Q: What does DFT-r2SCAN give for Rb2NaAgF6 in Fm-3m?
A: The spacing between the uppermost valence band and the next one of like spin is 0.00 eV.

Task: estimate the DFT-r2SCAN result for orthorhombic Ca-Y-Ru-In compound CaYRu₂In₄ in Amm2.
Answer: shortest Ru–In distance 2.74 Å, shortest Ca–Ru distance 2.91 Å and shortest Y–Ru distance 2.93 Å

Q: What does DFT-r2SCAN give for orthorhombic titanium niobium germanide TiNb₂Ge₆ in C222?
A: The volume-normalized absorption cross section of a small nanosphere in water (400–700 nm) is 8.4 μm²/μm³ and the volume-normalized absorption cross section of a small nanosphere in water (700–1350 nm) is 3.5 μm²/μm³.

Q: What does DFT-r2SCAN give for tetragonal nickel telluride Ni₈Te in I4/mmm?
A: The volume per atom is 12 Å^3/atom.